Formula; Space group; Theory; Result
Ca2Zn2P3; C2/m; r²SCAN shifted to the HSE06 gap; "refractive index along the b axis at 589 nm 3.34; 589 nm refractive index along an indicatrix axis inclined at 3° to a 3.50; index of refraction at 589 nm almost perpendicular to the ab-plane 3.96"
CuAu-ordered GaAs₀.₅P₀.₅; -; r²SCAN shifted to the HSE06 gap; "n(E ⊥ c) at 589 nm 3.54; n (E ∥ c, λ = 589 nm) 3.55"
C₁₄H₁₈O₈; P2₁, monoclinic; r²SCAN+rVV10 shifted to the HSE06 gap; "refractive index along the b axis at 589 nm 1.57; n(589 nm) at 7° from c 1.60; refractive index n for 589 nm light polarised nearly normal to the b–c plane 1.64"
C6H2ClLi2N9; P1; r²SCAN+rVV10 shifted to the HSE06 gap; "index of refraction for 589 nm light polarized perpendicular to the bc-plane 1.58; n(589 nm) at 25° from c 2.19; refractive index at 589 nm in a direction 55° from the b axis 2.28"
C20H24Mo2N2O8; P-1; r²SCAN+rVV10 shifted to the HSE06 gap; "refractive index at 589 nm in a direction 28° from the b axis 1.77; n(589 nm) at 26° from c 1.89; 589 nm refractive index along an indicatrix axis inclined at 57° to a 2.26"
Cs₂TiW₃O₁₂; R-3m, rhombohedral; r²SCAN shifted to the HSE06 gap; "n(E ⊥ c) at 589 nm 2.30; n (E ∥ c, λ = 589 nm) 2.41"
CsMnO₂; C2/c, monoclinic; r²SCAN+U shifted to the HSE06 gap; "refractive index along the b axis at 589 nm 1.64; index of refraction for 589 nm light polarized perpendicular to the bc-plane 1.81; n (E ∥ c, λ = 589 nm) 1.93"
ZnNiPdO₄; Imma, orthorhombic; r²SCAN+U shifted to the HSE06 gap; "refractive index n along [100] at λ = 589 nm 2.74; refractive index along the b axis at 589 nm 2.94; n (E ∥ c, λ = 589 nm) 2.92"
C16H17NO4SZn; P21; r²SCAN+rVV10 shifted to the HSE06 gap; "refractive index along the b axis at 589 nm 1.71; 589 nm refractive index along an indicatrix axis inclined at 37° to a 1.86; n(589 nm) at 19° from c 2.07"
NaPt(SO4)2; C2/m; r²SCAN shifted to the HSE06 gap; "n(589 nm) at 35° from c 1.83; refractive index along the b axis at 589 nm 1.89; 589 nm refractive index along an indicatrix axis inclined at 38° to a 1.90"
C₁₃H₁₃BrF₃NO₅; P-1, triclinic; r²SCAN+rVV10 shifted to the HSE06 gap; "refractive index at 589 nm in a direction 25° from the b axis 1.53; 589 nm refractive index along an indicatrix axis inclined at 30° to a 1.70; n(589 nm) at 21° from c 1.82"
zinc phosphate; P2₁/c, monoclinic; r²SCAN shifted to the HSE06 gap; "index of refraction at 589 nm almost perpendicular to the ab-plane 1.70; 589 nm refractive index along an indicatrix axis inclined at 8° to a 1.72; refractive index along the b axis at 589 nm 1.74"
beta2-Na₂UF₆; -; r²SCAN+U shifted to the HSE06 gap; "n(E ⊥ c) at 589 nm 1.54; n (E ∥ c, λ = 589 nm) 1.55"
Ba2SrBi6Ta6O27; Immm; r²SCAN shifted to the HSE06 gap + SOC; "refractive index n along [100] at λ = 589 nm 2.39; refractive index along the b axis at 589 nm 2.39; n (E ∥ c, λ = 589 nm) 2.32"
GdGaF₆; R-3, rhombohedral; r²SCAN shifted to the HSE06 gap; "n(E ⊥ c) at 589 nm 1.43; n (E ∥ c, λ = 589 nm) 1.44"
Li₄Cu₃FeO₈; R-3m, rhombohedral; r²SCAN+U shifted to the HSE06 gap; "n(E ⊥ c) at 589 nm 2.92; n (E ∥ c, λ = 589 nm) 2.63"
CsMnMo2O8; C2/m; r²SCAN+U shifted to the HSE06 gap; "refractive index n for 589 nm light polarised nearly normal to the b–c plane 1.84; n(589 nm) at 8° from c 1.89; refractive index along the b axis at 589 nm 1.90"
Rb3KZn2Pb2; Pm; r²SCAN shifted to the HSE06 gap + SOC; "refractive index along the b axis at 589 nm 3.66; 589 nm refractive index along an indicatrix axis inclined at 21° to a 2.51; n(589 nm) at 39° from c 4.23"
SrTi₂O₅; Cmcm, orthorhombic; r²SCAN shifted to the HSE06 gap; "refractive index n along [100] at λ = 589 nm 2.23; refractive index along the b axis at 589 nm 2.23; n (E ∥ c, λ = 589 nm) 2.30"
Ag₃BiF₇; Cm, monoclinic; r²SCAN shifted to the HSE06 gap; "refractive index along the b axis at 589 nm 0.76; n(589 nm) at 3° from c 1.61; refractive index n for 589 nm light polarised nearly normal to the b–c plane 1.77"
AsPO₅; P2₁2₁2₁, orthorhombic; r²SCAN shifted to the HSE06 gap; "refractive index n along [100] at λ = 589 nm 1.75; refractive index along the b axis at 589 nm 1.75; n (E ∥ c, λ = 589 nm) 1.74"
RbHgRu2O8; C2/m; r²SCAN shifted to the HSE06 gap; "refractive index along the b axis at 589 nm 1.44; 589 nm refractive index along an indicatrix axis inclined at 4° to a 1.71; index of refraction at 589 nm almost perpendicular to the ab-plane 1.98"
RbAsSe₂; C2/c, monoclinic; r²SCAN+rVV10 shifted to the HSE06 gap; "n(589 nm) at 31° from c 2.53; 589 nm refractive index along an indicatrix axis inclined at 43° to a 2.62; refractive index along the b axis at 589 nm 2.71"
BaMnSn₂Se₄; Cmcm, orthorhombic; r²SCAN+rVV10 shifted to the HSE06 gap; "refractive index n along [100] at λ = 589 nm 4.17; refractive index along the b axis at 589 nm 3.94; n (E ∥ c, λ = 589 nm) 3.70"